Calculated properties

Compound & Space group & Case & Theory & Remark & ²⁷Al Fermi contact coupling A_iso [MHz] & ²⁷Al dipolar hyperfine coupling b (A∥ = a_iso + 2b) [MHz] \\
\hline
alpha-alumina & R-3c, No. 167 & Ge incorporated on the Al sublattice complexed with C incorporated on the Al sublattice (GeAl–CAl), charge -1, spin 1/2, about C3 symmetry, nucleus: Al with 6 O at 1.89 to 1.94 Å, 2.95 Å from the atom with the most spin & DD-PBE0 on HSE06 geometries & this charge is never the stable one; the isotropic part lacks core polarization & -12.0 & 1.16 \\
wurtzite aluminum nitride & - & H interstitial complexed with Ti incorporated on the Al sublattice (H(i)–Ti(Al)), charge -2, spin 1, about Cs symmetry, nucleus: Al with 4 N at 1.82 to 1.91 Å, 3.07 Å from the atom with the most spin, mean of 2 alike & HSE06 hybrid DFT & the isotropic part lacks core polarization & 10.8 & 0.59 \\